First-principles data

## hydroxylated (1̄11) surface of monoclinic ZrO₂, with 4.5 bridging OH groups per nm², HfCl4 adsorbed on a full inhibitor layer of aniline (bound by aniline + OH* → C6H6N* + H2O; 2.3 per nm²), 1.33 nm² supercell
optB88-vdW//r2SCAN+rVV10 results
remark: not checked against measurements; includes a rearrangement of the surface
molecular ΔE_ads (negative for binding): -1.47 eV

## surface-bound CO on the mixed Al/Ni-terminated (110) plane of NiAl, surface cell area 0.94 nm²
r2SCAN+rVV10//rev-vdW-DF2 results
remark: not checked against measurements
mean energy of adsorption per adsorbed species at 1.1 nm⁻² (more negative = stronger binding, zero = unbound): -1.47 eV
mean energy of adsorption per adsorbed species at 4.3 nm⁻² (more negative = stronger binding, zero = unbound): -1.47 eV
mean energy of adsorption per adsorbed species at 6.4 nm⁻² (more negative = stronger binding, zero = unbound): -1.45 eV
mean energy of adsorption per adsorbed species at 8.5 nm⁻² (more negative = stronger binding, zero = unbound): -1.41 eV
mean energy of adsorption per adsorbed species at 9.6 nm⁻² (more negative = stronger binding, zero = unbound): -1.30 eV
mean energy of adsorption per adsorbed species at 10.7 nm⁻² (more negative = stronger binding, zero = unbound): -1.22 eV

## pristine C54-TiSi₂(001), full inhibitor layer of bis(dimethylamino)dimethylsilane (bound by SiMe2(NMe2)2 → SiC4H12N* + C2H6N*), 1.57 nm² supercell, coverage of 1.3 molecules/nm²
r2SCAN+rVV10 results
remark: the slab has a lower form
work function φ: 2.92 eV

## ferroelectric LiNbO₃, tungsten incorporated on the niobium sublattice
r2SCAN with HSE06 band edges results
remark: such peaks were too low in GaN
free-to-bound emission peak (radiative hole capture, initial q = 0): 3.60 eV

## InGaZnO₄ (amorphous, low density, 4.75 g/cm³), Zn atom (bonded to 4 O; 2.75 Å from the defect) at an O vacancy holding one H (charge -1; as H on metal; the missing O was bonded to 1 Ga and 2 Zn; nearest metals Ga at 1.8 Å, Zn at 2.3 Å, Zn at 2.7 Å, In at 3.1 Å and Ga at 3.8 Å)
LAK on r2SCAN geometries results
remark: such values missed their lab check; a learned potential made the glass; metals trap two of the electrons, and in HSE06 such forms are almost never as stable as charge +1
C_Q (e²qQ/h) of ⁶⁷Zn: 26.6 MHz

## alpha-Al₂O₃ [No. 167], hydrogen interstitial adjacent to carbon incorporated on the oxygen sublattice, charge +3, atom: O with 1 C at 1.47 Å and 3 Al at 1.85 to 2.23 Å, 1.5 Å from the defect
HSE06 ΔSCF on r2SCAN geometries results
remark: such values missed their lab check
O 1s core-electron binding energy shift (ΔCEBE) relative to the pristine lattice: 3.19 eV

## zinc-blende SiC, chromium incorporated on the silicon sublattice
r2SCAN with HSE06 band edges results
remark: a charge may not be stable; this method missed its lab check
maximum stable charge state, q_max: 2 e

## (101) surface of α-cristobalite SiO₂ with a single-silanol density of 4.9 nm⁻², Al atom (in C4H10Al; bonded to 2 C, and to 2 O of the surface) of the adsorbed product of the step O-H* + AlEt3 → O-AlEt2* + C2H6, adsorption density 0.61 nm⁻²
HSE06 ΔSCF on r2SCAN+rVV10 geometries results
remark: not checked against measurements; the product may have lower forms
shift in Al 2p3/2 binding energy from that of Al bonded to 3 C in triethylaluminium vapour: -0.26 eV